{"formula": "CH4 on the CH3-modified CuAl2(001) slab (θ phase, aluminum termination, initial CH3 surface density 4.1 per nm²)", "case": "surface cell area 1.46 nm²", "xc": "RPBE//rev-vdW-DF2", "remark": "the same calculation in rev-vdW-DF2 missed its lab check on clean surfaces; the surface itself rearranges", "adsorption energy (negative if bound) [eV]": -0.02, "change in adsorption energy from the clean surface (positive if weaker) [eV]": -0.07}
{"formula": "PCl3 adsorbed on fluorinated monoclinic HfO2(-111), with 18.3 F per nm²", "case": "coverage 0.76 per nm², intact", "xc": "ωB97M-V//r²SCAN+rVV10", "remark": "not checked against measurements; the surface is metastable, as it has a lower form", "adsorption energy (negative if bound) [eV]": -0.58}
{"formula": "CH3 adsorbed on the Ru(0001) surface with 1.9 preadsorbed EtCp ligands per nm²", "case": "surface cell area 1.59 nm²", "xc": "rev-vdW-DF2", "remark": "this method missed its lab check on clean surfaces", "adsorption energy (negative if bound) [eV]": -2.24}
{"formula": "AlCl3 adsorbed on Ge(100)-(2×1), with one OH and one H on each dimer, and every OH on the same side of the row", "case": "coverage 0.78 per nm², intact", "xc": "RPA@PBEsol//r²SCAN+rVV10", "remark": "not checked against measurements; counts from the monomer, though the vapour can be largely dimers", "adsorption energy (negative if bound) [eV]": -2.19}
{"formula": "H2O on the clean, siloxane-closed (0001) surface of α-quartz SiO2", "case": "intact molecule, surface coverage 0.70 nm^-2", "xc": "RPA@PBEsol//r²SCAN+rVV10", "remark": "not checked against measurements", "adsorption energy (negative if bound) [eV]": -0.13}
{"formula": "CoCp(CO)2 adsorbed on bare AlN(10-10)", "case": "coverage 1.08 per nm², intact", "xc": "ωB97M-V//r²SCAN+rVV10", "remark": "not checked against measurements", "adsorption energy (negative if bound) [eV]": -3.46}
{"formula": "acetic acid adsorbed on Si0.5Ge0.5(100), with OH on each dimer's Si and H on its Ge, on alternate sides of the row", "case": "coverage 0.82 per nm², intact", "xc": "r²SCAN+rVV10", "remark": "not checked against measurements; one random arrangement of the alloy; at best metastable, as a reacted form is lower in r2SCAN+rVV10", "adsorption energy (negative if bound) [eV]": -0.92}
{"formula": "CO2 adsorbed on Mo(110) precovered with 10.7 O per nm²", "case": "1.12 nm² cell", "xc": "rev-vdW-DF2", "remark": "this method missed its lab check on clean surfaces; the layer has a lower arrangement that the search missed", "adsorption energy (negative if bound) [eV]": -0.36, "change in adsorption energy from the clean surface (positive if weaker) [eV]": 1.19}
{"formula": "AlCl3 adsorbate on hydroxylated α-phase Al2O3(0001) with surface densities of 5.1 nm⁻² terminal OH and 5.1 nm⁻² bridging OH", "case": "intact molecule, surface coverage 0.73 nm^-2", "xc": "ωB97M-V//r²SCAN+rVV10", "remark": "not checked against measurements; counts from the monomer, though the vapour can be largely dimers; a bond of the surface opens", "adsorption energy (negative if bound) [eV]": -2.63}
{"formula": "SiH3 on the Si(100)-(2×1):Cl surface, one Cl on every dimer atom", "case": "intact molecule, surface coverage 0.85 nm^-2", "xc": "r²SCAN+rVV10", "remark": "not checked against measurements; a self-trapped state could be lower; the gap nearly closes, so it's sensitive to the cell and method; at best metastable, as a reacted form is lower in r2SCAN+rVV10", "adsorption energy (negative if bound) [eV]": -0.47}
{"formula": "BH2Cl adsorbed on Co(0001)", "xc": "RPBE//rev-vdW-DF2", "remark": "the same calculation in rev-vdW-DF2 missed its lab check", "adsorption energy (negative if bound) [eV]": -1.12, "formation energy (against BH3(g), HCl(g) and H2(g)) [eV]": -2.00}
{"formula": "CoCp2 adsorbed on Al/Co-terminated CoAl(110)", "xc": "optB88-vdW//rev-vdW-DF2", "remark": "the same calculation in rev-vdW-DF2 missed its lab check; the program warned about an electronic state", "adsorption energy (negative if bound) [eV]": -1.22, "formation energy (against Co(s), CH4(g) and H2(g)) [eV]": 11.15}
{"formula": "HCl on a free-standing WSe2 monolayer", "case": "intact molecule, surface coverage 0.66 nm^-2", "xc": "ωB97M-V//r²SCAN+rVV10", "remark": "not checked against measurements", "adsorption energy (negative if bound) [eV]": -0.16}
{"formula": "Co(tmeda)Cl2 adsorbed on Si-terminated CoSi2(111)", "case": "tmeda: tetramethylethylenediamine", "xc": "rev-vdW-DF2", "remark": "this method missed its lab check; some starts fell apart, so it may be short-lived", "adsorption energy (negative if bound) [eV]": -1.97, "formation energy (against Co(s), CH4(g), NH3(g), HCl(g) and H2(g)) [eV]": 3.18}
{"formula": "MoOBr4/MoSi2(10-11) (hexagonal phase, Si termination)", "xc": "RPBE//rev-vdW-DF2", "remark": "the same calculation in rev-vdW-DF2 missed its lab check; the surface itself rearranges", "adsorption energy (negative if bound) [eV]": -1.50, "formation energy (against Mo(s), HBr(g), H2O(g) and H2(g)) [eV]": -2.45}
{"formula": "C2H4 adsorbed on fluorinated β-Ga2O3(010), with 2.9 terminal F and 8.7 bridging F per nm²", "case": "coverage 0.73 per nm², intact", "xc": "HSE06-D3//r²SCAN+rVV10", "remark": "not checked against measurements; the surface is metastable, as it has a lower form; a bond of the surface opens", "adsorption energy (negative if bound) [eV]": -0.74}
{"formula": "Mo(C6H6)2 on amorphous Si3N4 (4.3 NH2 and 4.3 NH per nm²)", "case": "intact molecule, surface coverage 0.86 nm^-2", "xc": "rev-vdW-DF2//r²SCAN+rVV10", "remark": "not checked against measurements; one small patch, and a learned potential made the glass; the surface is metastable, as it has a lower form", "adsorption energy (negative if bound) [eV]": -0.70}
{"formula": "EtSH adsorbed on hydroxylated wurtzite ZnO(0001), with 5.6 bridging OH per nm²", "case": "intact molecule, surface coverage 0.92 nm^-2", "xc": "ωB97M-V//r²SCAN+rVV10", "remark": "not checked against measurements; the slab has an unscreened polarization field; at best metastable, as a reacted form is lower in r2SCAN+rVV10; a bond of the surface opens", "adsorption energy (negative if bound) [eV]": -0.63}
{"formula": "EtOH adsorbed on fluorinated rutile TiO2(110), with 5.2 terminal F and 5.2 bridging F per nm²", "case": "coverage 0.87 per nm², intact", "xc": "r²SCAN+rVV10", "remark": "not checked against measurements; depends on the slab's thickness; the surface is metastable, as it has a lower form", "adsorption energy (negative if bound) [eV]": -0.68}
{"formula": "SiMe3(OH) adsorbed on hydroxylated monoclinic ZrO2(-111), with 4.5 bridging OH per nm²", "case": "intact molecule, surface coverage 0.75 nm^-2", "xc": "RPBE-D3//r²SCAN+rVV10", "remark": "not checked against measurements; at best metastable, as a reacted form is lower in r2SCAN+rVV10; a bond of the surface opens", "adsorption energy (negative if bound) [eV]": -1.29}
{"formula": "atomic Cl on the Si-terminated C54-TiSi2(111) surface precovered with 13.2 Si atoms/nm²", "case": "surface cell area 1.36 nm²", "xc": "RPBE//rev-vdW-DF2", "remark": "the same calculation in rev-vdW-DF2 missed its lab check on clean surfaces; the surface itself rearranges; an adsorbed state may be short-lived; the search may have missed a lower arrangement of the layer", "adsorption energy (negative if bound) [eV]": -2.99, "change in adsorption energy from the clean surface (positive if weaker) [eV]": -0.12}
{"formula": "Mo(NtBu)2(NMe2)2 adsorbed on W(110), with half a layer of O in threefold hollows (2×1)", "case": "intact molecule, surface coverage 0.59 nm^-2", "xc": "r²SCAN+rVV10", "remark": "not checked against measurements", "adsorption energy (negative if bound) [eV]": -2.31}
{"formula": "AlCl3 adsorbed on diamond(100)-(2×1) with one H on each dimer atom", "case": "intact molecule, surface coverage 0.99 nm^-2", "xc": "r²SCAN+rVV10", "remark": "not checked against measurements; counts from the monomer, though the vapour can be largely dimers", "adsorption energy (negative if bound) [eV]": -0.47}
{"formula": "RuCp2 adsorbed on hydroxylated bixbyite In2O3(111), with 3.4 bridging OH per nm²", "case": "intact molecule, surface coverage 0.56 nm^-2", "xc": "rev-vdW-DF2//r²SCAN+rVV10", "remark": "not checked against measurements", "adsorption energy (negative if bound) [eV]": -0.73}